- TbAgAs2 (P4/nmm): r2SCAN+rVV10 (remark: 4f moments left out) magnetization M 0.00 μB per atom
- LiCo2F6 (P42/mnm): r²SCAN (remark: the magnetic order is undecided) magnetization M 0.78 μB per atom
- hafnium oxide (Hf₂O) (P3̄m1, no. 164): HSE magnetization M 0.00 μB per atom
- potassium copper antimonide (K₅CuSb₂) (P6₃/mmc, no. 194): r²SCAN magnetization M 0.00 μB per atom
- K4TiMn2As4 (I-42m): r2SCAN+rVV10 magnetization M 0.00 μB per atom
- Ag₂SnBr₂F₄ (I4/mmm, no. 139): r2SCAN+rVV10 magnetization M 0.00 μB per atom
- NaLa2AuO4 (C222): r²SCAN magnetization M 0.00 μB per atom
- CsBrCl₂ (Pa3̄, no. 205): r2SCAN+rVV10 magnetization M 0.00 μB per atom
- iron titanium oxide (Fe₂TiO₄) (I4₁/a, no. 88): r2SCAN+U magnetization M 1.14 μB per atom [measured: Fe2TiO4 (ulvöspinel, Fd-3m): saturation moment per atom 0.029 μB (in a saturating field, approximate; weak net moment of a nominal antiferromagnet)]
- potassium uranium oxide (KU₂O₆) (P4₂/mmc, no. 131): r2SCAN+U (remark: the magnetic order is undecided) magnetization M 0.11 μB per atom
- ScTeBr (R3m, no. 160): r2SCAN+rVV10 magnetization M 0.00 μB per atom
- intermetallic Zr₆CuSn (Fm3̄m, no. 225): GGA-PBEsol magnetization M 0.00 μB per atom
- trirutile Cr₂TeO₆: GGA-PBE magnetization M 0.00 μB per atom
- YWC2 (Pnma): r²SCAN magnetization M 0.00 μB per atom
- yttrium chromium oxide (YCrO₄) (I4₁/a, no. 88): PBE+U (remark: the magnetic order is undecided) magnetization M 0.17 μB per atom
- sodium copper oxide (Na₄Cu₅O₁₀) (C2/m, no. 12): r²SCAN magnetization M 0.05 μB per atom
- LiB₄Se₃ (R3̄, no. 148): r²SCAN magnetization M 0.00 μB per atom
- Be₃B₂O₃N₂ (Pmn2₁, no. 31): GGA-PBE magnetization M 0.00 μB per atom
- NiMnP₂O₇ (C2, no. 5): r2SCAN+U magnetization M 0.00 μB per atom
- intermetallic ThRhIn (Pnma, no. 62): r²SCAN magnetization M 0.00 μB per atom
- intermetallic Nb₂Pd₂In (P4/mbm, no. 127): r²SCAN magnetization M 0.00 μB per atom
- AcBr3 (P63/m): r²SCAN magnetization M 0.00 μB per atom
- U2PN (P63/mmc): r2SCAN+rVV10 magnetization M 0.00 μB per atom
- BaSrInTaO6 (I-4): r²SCAN magnetization M 0.00 μB per atom
- Ag2HgSnS4 (I-42m): r2SCAN+rVV10 magnetization M 0.00 μB per atom
- magnesium gallium nitride (Mg₃GaN₃) (R3m, no. 160): r²SCAN magnetization M 0.00 μB per atom
- yttrium aluminum chromium sulfide (YAlCrS₄) (I4̄, no. 82): r2SCAN+rVV10 magnetization M 0.00 μB per atom
- wolframite-type ScNbO₄: r2SCANh magnetization M 0.00 μB per atom
- Zn2(NH2)Cl3 (C2): r²SCAN magnetization M 0.00 μB per atom
- intermetallic Li₇Pt₂Ga (Imma, no. 74): GGA-PBE magnetization M 0.00 μB per atom
- Bi2FeCrO6 (R3): r2SCAN+U magnetization M 0.20 μB per atom
- Sr₂ScO₃F (P4/nmm, no. 129): r2SCAN+rVV10 magnetization M 0.00 μB per atom